First-principles data

Formula; System; Method; Remark; Result
V_O in amorphous In-Ga-O (In:Ga = 1:2 at. ratio); mean of the values at the individual sites; HSE06 (relaxed in HSE06) + transition-state theory with r2SCAN prefactors; "a learned potential made the glass; not checked against measurements; only 15 of 32 sites gave a value; in r2SCAN it would probably ionise first at most sites; a larger cell would probably lower r2SCAN's barrier at most sites"; "log10(rate/s⁻¹) at T = 100 °C, vacancy migration by the lowest-barrier single hop, charge 0 -8.4; log10(rate/s⁻¹) at T = 250 °C, vacancy migration by the lowest-barrier single hop, charge 0 -2.2; log10(rate/s⁻¹) at T = 400 °C, vacancy migration by the lowest-barrier single hop, charge 0 1.3"
Ir growth on the Ir(111) surface by thermal ALD with Ir(acac)3/O3/H2 cycles; doses: 10 Pa for 2 s then 100 Pa for 10 s then 100 Pa for 10 s, with 5 s purges, acac: acetylacetonate; a mean-field microkinetic model on rev-vdW-DF2 (worse than guessing on published processes); "this model missed its lab check; the model has no sink for the precursor's carbon, so any that stays limits growth; no growth of Ir; that may be false, as this functional puts deposition too far uphill"; net Ir loading per cycle at T = 100 °C 0.014 atoms/nm²
alpha-Ti; Sb_Ti; RPBE; the same calculation in PBEsol missed its lab check; "V_rel 2.8 Å3; strain derivative of the formation energy under tensile biaxial strain in the (001) plane 0 meV/%; formation energy change per unit tensile strain under [100] uniaxial stress 0 meV/%"
the gas-phase dissociative electron attachment e⁻ + B(O)Me → BMe + O⁻; -; B2GP-PLYP-D3(BJ)//ωB97X-D3(BJ); not checked against measurements; thermodynamic threshold (T = 0 K) 7.94 eV
amorphous multicomponent oxide with In, Ga and Zn cations in a mole ratio of 1:1:4; In atom (bonded to 5 O at 2.12 to 2.46 Å), pristine, quenched model 1; r2SCAN with semicore states; "such values missed their lab check, which had only other elements; a learned potential made the glass"; indium-115 quadrupolar coupling C_Q -221 MHz
clean In2O3(111) surface of the bixbyite phase; reaction In* + 3 HCl(g) + 2 NMe3(g) → In vacancy holding 3 H + InCl3(NMe3)2(g) at a top In atom (originally bonded to 5 O), lateral cell area of 1.78 nm²; RPBE//r2SCAN+rVV10; not checked against measurements; total reaction energy per atom removed -2.86 eV
low-density amorphous InGaZnO4 (5.24 g/cm³); "11 non-hydroxyl O atoms (those within 4 Å of the defect) at interstitial H (charge -1; as a hydroxyl; nearest metals Ga at 2.3 Å, Zn at 2.6 Å, Ga at 2.7 Å, Ga at 3.0 Å and In at 3.6 Å)"; r2SCAN meta-GGA; "not checked against measurements; a learned potential made the glass; metals trap two of the electrons, and in HSE06 such forms are almost never as stable as charge +1; without the cell's charged background, about 0.2 eV higher per unit of positive charge"; average initial-state O 1s core-level binding energy shift relative to the same atoms in the defect-free structure -0.03 eV
Si0.5Ge0.5(100)(2×1) with one F per dimer atom; "etch step F2(g) → F (on a further Ge and a further Ge) + F (on its neighbour Si), with the surface's Ge-Ge parted (the first reaction of F2 near the Ge-Si back bond of (*Si)2GeF2; once the site has reacted with 1 F2), 1.22 nm² cell, Ge site starting with 1.72 and 1.77 Å bonds to F and 2.39 and 2.40 Å bonds to Si"; transition-state theory on RPBE//r2SCAN+rVV10; "r2SCAN+rVV10 missed its lab check on barriers; another bond may react more easily; one random arrangement of the alloy; the saddle may be that of another motion"; "log10 of the rate in s⁻¹ at which a free site reacts over the barrier with the gas at 1 Torr, 25 °C -2.2; log10 of the rate in s⁻¹ at which a free site reacts over the barrier with the gas at 1 Torr, 250 °C 0.1; log10 of the rate in s⁻¹ at which a free site reacts over the barrier with the gas at 1 Torr, 600 °C 1.5"
isolated Li⁰–Pd⁰ atom pair; head-on approach along the lowest potential curve found, at the stated c.m. energy; scalar-relativistic r2SCAN; not checked against measurements; "internuclear separation at closest approach for E = 1000 eV 0.3231 Å; internuclear separation at closest approach for E = 3000 eV 0.1904 Å"
gas-phase addition Nb((CH3)3CN)(N(CH3)2)3 + SiH4 → NbH(SiH3NC(CH3)3)(N(CH3)2)3; -; ωB97M-V//ωB97X-D3(BJ); -; "Eckart κ(T) for the highest transition state at T = 100 °C 1; Eckart κ(T) for the highest transition state at T = 200 °C 1; Eckart κ(T) for the highest transition state at T = 300 °C 1; Eckart κ(T) for the highest transition state at T = 400 °C 1"
free-standing Hf0.5Zr0.5O2 slab (parent phase: polar orthorhombic Pca21, orientation: (001), cation layers: 8); bulk P ∥ c, alternating Hf/Zr planes, unpassivated, faces labeled by P as cut; r2SCAN+rVV10; "this method missed its lab check; the film left that phase as it relaxed, and what it became depends on the search"; "expansion (+) or contraction (−) of the 1–2 cation layer spacing relative to bulk (numbering starts at the face the polarization points toward) 7.7 %; expansion (+) or contraction (−) of the 2–3 cation layer spacing relative to bulk (numbering starts at the face the polarization points toward) 4.0 %; expansion (+) or contraction (−) of the 3–4 cation layer spacing relative to bulk (numbering starts at the face the polarization points toward) 4.5 %; expansion (+) or contraction (−) of the 4–5 cation layer spacing relative to bulk (numbering starts at the face the polarization points toward) 4.4 %; expansion (+) or contraction (−) of the 5–6 cation layer spacing relative to bulk (numbering starts at the face the polarization points toward) 4.6 %; expansion (+) or contraction (−) of the 6–7 cation layer spacing relative to bulk (numbering starts at the face the polarization points toward) 4.0 %"
amorphous SiO2 with 4.1 OH per nm²; "reaction [C5H9O2]* + Hf(NMe2)4 → NMe2* + [C5H9O2]Hf(NMe2)3 (Hf(NMe2)4 = tetrakis(dimethylamido)hafnium) at a full inhibitor layer of pivalic acid (bound by tBuCOOH + OH* → C5H9O2* + H2O; 2.8 per nm²), 1.45 nm² cell, gas at 10 Pa"; transition-state theory on ωB97M-V//r2SCAN+rVV10; "not checked against measurements; an unconfirmed saddle; one patch of a glass that a learned potential made; the slab has a lower form; with estimated vibrations"; log10 of the surface reaction rate constant relative to the adsorbed state, k in s⁻¹, T = 250 °C -6.3